{"formula": "Sc3SiTe2", "sg": "C2/m", "case": "zinc substitutional on silicon, 1/6 substitution", "xc": "DFT-PBEsol", "density of states within about 0.4 eV of the Fermi energy [states/eV per atom]": 0.451}